Calculated properties

At the DFT-PBEsol level, a Se-on-P substitution (Se$_{P}$) (next to 3 Al and 1 In) in In$_{2}$AlN$_{2}$P in P3m1 (1 in every 6 substituted) shows an average DOS within approximately ±0.4 eV of the Fermi level of 0.091 states/eV per atom.
According to DFT-PBE, ordered Hf$_{0.75}$Zr$_{0.25}$NbN$_{2}$ in P$\bar{6}$m2 has an average DOS within approximately ±0.4 eV of the Fermi level of 0.360 states/eV per atom.
At the DFT-PBE level, TaPbS$_{2}$ in P6$_{3}$/mmc (remark: doubtful) shows an average DOS within approximately ±0.4 eV of the Fermi level of 0.307 states/eV per atom.
According to DFT-PBE, TaNb$_{2}$P$_{3}$ in P$\bar{6}$m2 has an average DOS within approximately ±0.4 eV of the Fermi level of 0.272 states/eV per atom.